We ran r2SCAN on a sodium interstitial (Na_i) in luzonite Ga0.75Al0.25As (an ordered alloy) and found that its QTAIM charge of the Na atom with the defect in the +1 charge state is 0.79 e.